- NbH3Cp2 adsorbed on Si-terminated NbSi2(10-12): RPBE//rev-vdW-DF2 (remark: the same calculation in rev-vdW-DF2 missed its lab check) binding energy to the surface (negative if bound) -0.16 eV, formation energy referenced to solid Nb and gas-phase CH₄ and H₂ 12.07 eV
- Cu(111) (clean surface), reaction [C2H5O]* + MoCl5 → Cl* + [C2H5O]MoCl4* at a full inhibitor layer of ethanol (bound by EtOH → C2H5O* + ½ H2; 4.7 per nm²), 1.48 nm² cell, gas at 10 Pa: transition-state theory on r2SCAN+rVV10 (remark: not checked against measurements; no saddle was found; the product can fall back, so it assumes a further step that takes 1 s; the products lie above the transition state; with estimated vibrations) log10 of the net turnover frequency in s⁻¹ at 250 °C, neglecting competing reactions -1.1, log10 of the net turnover frequency in s⁻¹ at 400 °C, neglecting competing reactions -0.8, log10 of the net turnover frequency in s⁻¹ at 550 °C, neglecting competing reactions -0.6
- wurtzite AlN with Ca on 8.33% of the cation sites and Ti on 8.33% of the cation sites, stress-free, one quasi-random Al40Ca4Ti4N48 cell: r2SCAN+rVV10 (remark: this method missed its lab check) optical dielectric constant normal to the c-axis 4.72, high-frequency dielectric constant parallel to the c axis 4.99
- substrate-free ZrO₂ film 3 cation layers thick, cut parallel to the (001) plane of the tetragonal P42/nmc crystal, indexed on a 3.6 × 3.6 × 5.2 Å cell, bare: r2SCAN+rVV10 (remark: not checked against measurements) mean cation Bader charge Q_B in cation layer 1 from the surface, averaged over the upper and lower faces 2.60 e, mean cation Bader charge Q_B in cation layer 2 from the surface, averaged over the upper and lower faces 2.66 e
- H-covered Si(001)-2×1, strained by +1.5% in its plane, reaction H* + H* → H2(g) (recombinative desorption) at the two atoms of one dimer (Si-H and Si-H), 2.44 nm² cell: rev-vdW-DF2//r2SCAN+rVV10 (remark: not checked against measurements) reaction energy with products at infinite separation 1.96 eV, ΔE(ads. products), pre-desorption reaction energy 1.91 eV, ΔE_des of the gaseous product 0.05 eV
- amorphous InGaZnO₄ (a-InGaZnO₄), O atom (bonded to 2 In and 1 Zn; 3.72 Å from the defect) at an O vacancy holding two H (charge +2; as one H on metal and a hydroxyl; the missing O was bonded to 3 In; nearest metals In at 2.0 Å, In at 2.1 Å, In at 2.3 Å, Zn at 3.1 Å and In at 3.2 Å): LAK on r2SCAN geometries (remark: such values missed their lab check; a learned potential made the glass) NQCC C_Q for ¹⁷O 2.94 MHz
- an isolated pair of neutral B and Tc atoms, lowest electronic state found, the interaction energy over the bare nuclei's repulsion: scalar-relativistic r2SCAN (remark: not checked against measurements; r2SCAN's free Tc atom has a configuration that isn't the lowest in CCSD(T)) screening function Φ(R = 0.7 Å) 0.0355, screening function Φ(R = 0.8 Å) 0.0238, screening function Φ(R = 0.9 Å) 0.0156, screening function Φ(R = 1 Å) 0.00986, screening function Φ(R = 1.1 Å) 0.00572, screening function Φ(R = 1.2 Å) 0.00283
- reaction Ru(dmbd)(CO)3* → Ru(dmbd)(CO)2* + CO* on Ru(0001) precovered with 3.8 NH per nm², 1.59 nm² cell, dmbd: 2,3-dimethylbutadiene: optB88-vdW//rev-vdW-DF2 (remark: the same calculation in rev-vdW-DF2 missed its lab check on clean surfaces' barriers; it binds differently on the clean surface) TS energy shift, covered minus clean surface, gas-referenced 0.61 eV
- first intermediate in the aqueous cleavage of the Si-Si bond of SiH(SiH3)2-SiH3 (a cluster model of silicon) by OH⁻ with N(CH3)4⁺, 3 further explicit waters, etchant at 1 mol/L, its parts already together, associative path; at this point: adduct: B3LYP-D4/C-PCM Si–Si(leaving group) distance 2.572 Å, Si–O bond distance (new bond) 1.854 Å, angle between the newly formed bond and the leaving-group bond 171 degrees
- amorphous In-Ga-Zn oxide (In:Ga:Zn = 1:2:1), In atom (with a share of the trapped electrons; neighbours O at 2.10, 2.16, 2.28 and 2.45 Å; nearest metal Ga at 2.55 Å; 4.36 Å from the defect) at an O vacancy holding one H (charge -1; as H on metal; the missing O was bonded to 1 In, 1 Ga and 1 Zn; nearest metals In at 2.0 Å, Zn at 2.1 Å, Ga at 2.6 Å, Ga at 3.2 Å and Zn at 3.5 Å): HSE06 on r2SCAN geometries (remark: such values missed their lab check, which had only other elements; a learned potential made the glass; metals trap two of the electrons, and in HSE06 such forms are almost never as stable as charge +1; includes a lasting rearrangement of the glass) C_Q(¹¹⁵In) -398 MHz, asymmetry parameter η of the electric field gradient tensor 0.53
- decomposition of adsorbed SiF to F and Si adatoms over nickel-terminated delta-Ni₂Si(100) (lattice constants ordered b < a < c): rev-vdW-DF2 (remark: this method missed its lab check) transition-state energy relative to the adsorbed reactant 1.01 eV
- 180° domain wall on (010) in polar orthorhombic (Pca21) Hf₀.₈₇₅Ti₀.₁₂₅O₂, with the tetragonal pattern kept and the polar layers in register, one random arrangement of 216 sites: r2SCAN+rVV10 average hafnium bond length within a domain 2.140 Å, average titanium bond length within a domain 2.074 Å, mean Hf bond length at the domain wall 2.135 Å, mean Ti bond length at the domain wall 1.993 Å
- a-Si₃N₄ with 4.3 NH₂/nm² and 4.3 NH/nm², RuO4 adsorbed on a full inhibitor layer of butylamine (bound by BuNH2 → C4H11N*; 1.7 per nm²), 1.16 nm² cell: r2SCAN+rVV10 (remark: not checked against measurements; one patch of a glass that a learned potential made; the adsorbed precursor is ionized, so this holds only at about one per cell; the slab has a lower form) molecular adsorption energy (negative if bound) -1.27 eV
- α-quartz SiO2 (space group P3221), Re on Si's site, net spin 2 μB at charge +1 and 1 μB at charge 0: r2SCAN + one-dimensional multiphonon theory with HSE06 coupling (remark: from an extrapolated curve; other routes probably dominate; such values missed their lab check badly, and real capture can be far faster) direct multiphonon-emission cross section for conduction-band electron capture at room temperature, q = +1 2.7e-19 cm²
- elementary step *Zn(C₂H₅) + *RhF₆ → *Zn(C₂H₅)F + *RhF₅ on the Rh(111) surface: optB88-vdW//rev-vdW-DF2 (remark: the same calculation in rev-vdW-DF2 missed its lab check; the saddle is only one stage's, and another may be higher; DFT didn't follow the whole path; the top lies below the separated reactants or products) energy barrier measured from the isolated adsorbed reactants -0.40 eV
- aqueous silicon–hydrogen bond oxidation in the Si(GeH₃)(SiH₃)₂–H cluster model of SiGe with H₂O₂ as the oxidant, 3 further explicit waters, etchant at 1 mol/L, one-step oxidation: B3LYP-D4/C-PCM (remark: this method missed its lab check; B3LYP-D4 and ωB97M-V disagree, so the saddle may be misplaced) rise in G at 25 °C evaluated between the same two points as the ωB97M-V barrier 134.5 kJ mol⁻¹